Simulation summary

Task: estimate the r2SCAN+rVV10 result for SiH3(NEt2) adsorbed on fluorinated monoclinic HfO2(-111), with 18.3 F per nm² (intact molecule, surface coverage 0.76 nm^-2) (remark: the surface is metastable, as it has a lower form; a bond of the surface opens).
Answer: shortest bond from adsorbate H to surface Hf 2.11 Å, largest change in Si-H bond length on adsorption 0.067 Å and largest change in Si-N bond length on adsorption -0.031 Å